Q: What does MS-B86bl give for the calcium nickel zinc silicide CaNiZnSi₂ (I4̄m2)?
A: The density of states within about 0.2 eV of the Fermi energy is 0.376 states/eV per atom.

Q: What does DFT-r2SCAN give for TiRu₇ intermetallic (Fm3̄m) (remark: doubtful)?
A: The density of states within about 0.2 eV of the Fermi energy is 1.053 states/eV per atom.

Task: estimate the rVV10 result for Cu₂PbSrO₂Te₂ (P3m1).
Answer: density of states within about 0.2 eV of the Fermi energy 0.566 states/eV per atom, Hill-averaged shear modulus G_H 10.48 GPa, Young's modulus E in the Hill approximation 29.48 GPa, C11 68.86 GPa, C12 58.02 GPa and C13 39.99 GPa

Q: What does MS-PBEl give for the hafnium silicide Hf₃Si₂ (P4/mbm)?
A: The density of states within about 0.2 eV of the Fermi energy is 0.698 states/eV per atom.

Task: estimate the optB86b-vdW result for the tantalum nickel silicide TaNi₂Si₂ (I4/mmm) (cell parameters taken from HfNi₂Si₂).
Answer: density of states within about 0.2 eV of the Fermi energy 0.471 states/eV per atom

Q: What does vdW-DF-C09 give for the nickel chromium fluoride NiCrF₆ (R3̄) (remark: not the ground state)?
A: The density of states within about 0.2 eV of the Fermi energy is 0.833 states/eV per atom, the spin polarization near E_F is 98.55 % and the largest on-site spin moment is 1.988 Bohr magnetons.

Task: estimate the BLYP result for the strontium copper oxide SrCu₂O₃ (Cmmm).
Answer: density of states within about 0.2 eV of the Fermi energy 0.333 states/eV per atom

Q: What does DFT-PBEsol give for Sc₂ZnAl intermetallic (P4/mmm) ((110)-plane biaxial strain: +3%, cell clamped out of plane)?
A: The density of states within about 0.2 eV of the Fermi energy is 0.675 states/eV per atom, the ⟨v_F⟩ is 3.404 10⁵ m/s, the strain energy is 20.16 meV/atom and the mean in-plane normal stress in the tension-positive convention is 5.414 GPa.

Task: estimate the HSE06+D3(BJ) result for Zr₃S₃Se₂Te (P3m1) (biaxially strained by -1.6% in the (0001) plane).
Answer: density of states within about 0.2 eV of the Fermi energy 0.145 states/eV per atom, strain energy 4.525 meV/atom and mean in-plane normal stress in the tension-positive convention -2.001 GPa

Q: What does HSEsol give for TaFePtPd intermetallic (I4̄m2) (biaxially strained by +2% in the (001) plane)?
A: The density of states within about 0.2 eV of the Fermi energy is 0.415 states/eV per atom, the spin polarization near E_F is -20.82 %, the largest on-site spin moment is 2.907 Bohr magnetons, the strain energy is 10.57 meV/atom and the mean in-plane normal stress in the tension-positive convention is 5.374 GPa.

Task: estimate the DFT-PBEsol result for Ag₂Al intermetallic (C2/c).
Answer: density of states within about 0.2 eV of the Fermi energy 0.303 states/eV per atom, polarization-averaged intraband plasma energy 7.792 eV and ρ_0λ averaged over transport directions 9.440 10⁻¹⁶ Ω m²

Q: What does BLYP give for Mg₆Si₂N (Fm3̄m)?
A: The density of states within about 0.2 eV of the Fermi energy is 0.435 states/eV per atom.

Task: estimate the DFT-PBEsol result for the zirconium gallium antimonide Zr₂GaSb₃ (P4̄m2).
Answer: density of states within about 0.2 eV of the Fermi energy 0.361 states/eV per atom, Hill-averaged shear modulus G_H 71.09 GPa, Young's modulus E in the Hill approximation 172.9 GPa, C11 178.6 GPa, C12 65.77 GPa and C13 56.92 GPa

Task: estimate the DFT-PBEsol result for MgZn2Sb2 (P-3m1).
Answer: density of states within about 0.2 eV of the Fermi energy 0.187 states/eV per atom

Q: What does DFT-PBEsol give for ZnInAl (P4/nmm)?
A: The density of states within about 0.2 eV of the Fermi energy is 0.369 states/eV per atom, the Hill-averaged shear modulus G_H is 20.08 GPa, the Young's modulus E in the Hill approximation is 54.37 GPa, the C11 is 83.49 GPa, the C12 is 48.13 GPa and the C13 is 46.72 GPa.

Task: estimate the DFT-r2SCAN result for NbAsS (Immm) (uniaxial strain ε = -3% along [001]).
Answer: density of states within about 0.2 eV of the Fermi energy 0.705 states/eV per atom, strain energy 6.180 meV/atom and tension-positive uniaxial stress -3.787 GPa